orthorhombic Ba2CaPbTi4O12 [Fmm2, orthorhombic]; LDA+U (remark: doubtful: it includes the strain energy of another functional's geometry); energy of mixing from BaPbTi2O6 and BaCaTi2O6 in the Pmm2 structure 1.134 meV/atom